Calculated properties

crystal; space group; system; lab value; method; remark; result
trigonal Bi2Ge2Te5; -; -; -; rVV10; without LO-TO splitting; top zone-centre optical mode 146 cm⁻¹
monoclinic NiPtS4; C2/m; -; -; DFT (LDA); -; average DOS within approximately ±0.2 eV of the Fermi level 0.369 states/eV per atom
monoclinic GeSe4Sn; C2/m; +1.5% isotropic strain within the (100) plane; -; BEEF-vdW; -; calculated band-gap energy 0.21 eV
hexagonal Al3Zn; P-6m2; -; -; DFT (LDA); -; "average DOS within approximately ±0.2 eV of the Fermi level 0.412 states/eV per atom; average band velocity magnitude at EF 10.61 10⁵ m/s"
orthorhombic AuPtVW; Pmmm; -; -; HSE12s; -; calculated band-gap energy 0.00 eV
ScTlGeCl6; P312; -; -; DFT-PBEsol; -; "lowest Γ-point phonon frequency excluding acoustic modes (imaginary reported as negative) 23.06 cm⁻¹; average ε∞ 3.961; n∞ (orientational average) 1.990; linear birefringence (e-ray index minus o-ray index) -0.157"
rhombohedral BHfNNb; R3m; -; -; DFT-PBEsol; -; "direction-averaged ρλ 10.41 10⁻¹⁶ Ω m²; ab-plane ρ × λ 10.77 10⁻¹⁶ Ω m²; ρ0 × λ (∥ c) 9.742 10⁻¹⁶ Ω m²; VRH Poisson's ratio 0.243; polycrystalline longitudinal sound velocity 6.702 km s⁻¹; shear sound speed (polycrystalline) 3.903 km s⁻¹"
tetragonal In5NP4; I-4; -; -; DFT-PBEsol; -; atomic volume 23.0 Å³/atom
tetragonal AlNb2W; P4/mmm; -; -; MS0; -; atomic volume 16.7 Å³/atom
tetragonal Ni2P2Sr; I4/mmm; -; -; DFT-r2SCAN; -; "300 K lattice-scattering resistivity in the basal plane 24.30 μΩ cm; phonon-limited electrical resistivity ρc at 300 K 64.19 μΩ cm; electron-phonon coupling constant λ 0.612; electronic mean free path ℓ at 300 K 3.857 nm"
hexagonal CaO6SiTe; P-6c2; uniaxially strained by +1.5% along [0001]; -; AM05; -; calculated band-gap energy 3.38 eV
scheelite-type YVO4; I41/a; +2% uniaxial strain along [001], other dimensions held; unstrained YVO4 (I41/amd): optical gap 4.0 eV (approximate absorption edge); DFT-PBEsol; -; calculated minimum vertical band gap 2.776 eV